Li diffusion along the Σ5 (210)[001] symmetric tilt grain boundary in fcc Rh by r²SCAN (remark: this method missed its lab check) => migration energy of the Li–vacancy pair on Rh sites along [001] 1.27 eV, migration energy of the Li–vacancy pair on Rh sites along [1-20] 1.62 eV, E_m^[001] (Li interstitial/interstitialcy) 1.37 eV, E_m^[1-20] (Li interstitial/interstitialcy) 1.81 eV